DFT results

rhombohedral ZnRu4Ta3 (space group R-3m) by DFT (LDA) (remark: doubtful: it includes the strain energy of another functional's geometry) -> formation energy from the elements -0.36 eV atom⁻¹
trigonal Rh3Mn2Sb (space group P-3m1), +3% biaxial strain in the (0001) plane by AM05 -> net magnetization 1.58 μB/atom
double perovskite TaLa2LiO6 by vdW-DF-C09 (remark: doubtful) -> electron effective mass 2.18 mₑ
trigonal Pb4Ni (space group P3121), on the lattice of NiSn4 by DFT-PBEsol -> N(E) within ~0.4 eV of EF 0.439 states/eV per atom
orthorhombic ordered Cd0.2Zn0.8S0.4Se0.6 (space group Imm2), -1% biaxial strain in the (100) plane by DFT-HSE06 -> theoretical Eg^dir 2.348 eV, direction-averaged hole mass mh (harmonic mean) 0.354 mₑ, E(ε) − E(0) 1.702 meV atom⁻¹, avg. in-plane stress (+ = tension) -1.197 GPa
tetragonal GaCu2Hf2SiAs2 (space group P-4m2) by mBEEF -> N(E) within ~0.2 eV of EF 0.217 states/eV per atom
hexagonal AlCo5 (space group P-62m), +2% biaxial strain in the (0001) plane, other dimensions held by DFT-PBEsol -> N(E) within ~0.2 eV of EF 1.261 states/eV per atom, spin polarization near the Fermi level -62.51 %, maximum site-projected spin moment 1.438 Bohr magnetons, MAE (positive for easy axis) 0.032 meV atom⁻¹, magnetocrystalline anisotropy energy density (positive for an easy axis) 0.460 MJ/m³, μ_orb of the most magnetic element 0.076 Bohr magnetons
tetragonal Mo3Ta2 (space group I4/mmm) by DFT-r2SCAN -> N(E) within ~0.2 eV of EF 0.508 states/eV per atom, G_Hill 98.68 GPa, VRH-averaged elastic modulus E 261.3 GPa, stiffness matrix element C11 439.3 GPa, stiffness matrix element C12 146.9 GPa, stiffness matrix element C13 156.9 GPa
cubic Pd3LaB (space group Pm-3m) by LDA+U -> N(E) within ~0.2 eV of EF 0.859 states/eV per atom
In6N2P3Sb (space group Pm) by DFT-r2SCAN -> R(589 nm) 30.43 %, index of refraction at 589 nm 3.223, extinction coefficient at 589 nm 0.834, index of refraction at 193 nm 1.602, extinction coefficient at 193 nm 2.360
triclinic KIBr6 (space group P-1) by LAK (remark: doubtful: it includes the strain energy of another functional's geometry) -> formation energy from the elements -0.76 eV atom⁻¹
trigonal Sn2YLaSb2O12 (space group P31m) by PET-MAD-S 1.6 (machine-learned potential) -> volume per atom 13.9 Å³ per atom
tetragonal Ni2PdTa (space group P4/mmm) by DFT (LDA) (remark: doubtful: it includes the strain energy of another functional's geometry) -> formation energy from the elements -0.25 eV atom⁻¹
rhombohedral CrMo2Zr2C5 (space group R3m), -2% uniaxial strain along [0001] by SevenNet-l3i5 (machine-learned potential) -> volume per atom 11.0 Å³ per atom
orthorhombic ordered PbS0.25Se0.75 (space group Cmmm) by DFT-PBEsol (remark: doubtful: the gap is so narrow that the bands may be inverted) -> direction-averaged hole mass mh (harmonic mean) 0.108 mₑ
triclinic C12H12Cl4AuN2 (space group P-1), at 1 GPa by DFT (LDA) -> theoretical band-gap energy 0.00 eV